First-principles data

1. PtS2 on BiOI: HSE06 with r2SCAN's spin-orbit shift calculated band gap E_g of BiOI 2.01 eV, calculated band gap E_g of PtS2 2.62 eV
2. film of GdScO3 (001) on InSb (110): r2SCAN+rVV10 interface separation energy 0.637 J/m², shortest film–substrate distance 2.20 Å, dipole-induced potential shift at the interface -0.982 eV
3. Cs2Se3 (110)/InP (111)B heterojunction, fit 2: r2SCAN+rVV10 with HSE06 band edges valence band step from InP to Cs2Se3 -0.162 eV, conduction band step from InP to Cs2Se3 0.0944 eV
4. SrTa4O11 (10-12)/cubic GeTe (110) heterojunction: r2SCAN+rVV10 with HSE06 band edges valence band step from GeTe to SrTa4O11 -4.14 eV, conduction band step from GeTe to SrTa4O11 0.495 eV
5. Pm-3m YAg(110) on Fddd TiSi2(111): r2SCAN+rVV10 interface separation energy 2.41 J/m², shortest film–substrate distance 2.55 Å, contact potential difference Φ(YAg) − Φ(TiSi2) -1.17 eV
6. Li2Sr2Sn3 in Cmcm, no. 63: r2SCAN meta-GGA ρ_calc 4.57 g/cm³, decomposition energy (negative if stable) 28 meV per atom, energy of cohesion 2.97 eV atom⁻¹, N(E_F) 0.45 per eV per atom
7. Sc4GaN3 in P63/mmc, no. 194: r2SCAN meta-GGA bulk modulus K 151 GPa
8. film of VRh3 (110) on AgScO2 (01-12): r2SCAN+rVV10 with HSE06 band edges (remark: this method failed a lab check: a barrier's change between two metals on one substrate) n-type SBH 1.13 eV, p-type SBH 2.39 eV
9. FeCo3Al2 in P4/mmm, no. 123: r2SCAN meta-GGA modulus of rigidity 125 GPa, E-modulus 307 GPa
10. film of MgO (100) on GaSb (110): r2SCAN+rVV10 interface separation energy 0.274 J/m², shortest film–substrate distance 3.25 Å, dipole-induced potential shift at the interface -0.278 eV
11. cubic CdS (100)/hexagonal MoTe2 (0001) heterojunction: r2SCAN+rVV10 with HSE06 band edges valence band step from MoTe2 to CdS -0.692 eV, conduction band step from MoTe2 to CdS 0.210 eV; vs experiment: the interface of MoTe2 with CdS (wurtzite): valence band offset 0.9 eV (MoTe2's edge is the higher, textured CdS(0001) film on MoTe2(0001), photoemission)
12. film of Ba5Nb4O15 (0001) on Ca2Si (100): r2SCAN+rVV10 interface separation energy 1.26 J/m², shortest film–substrate distance 2.25 Å, dipole-induced potential shift at the interface -0.443 eV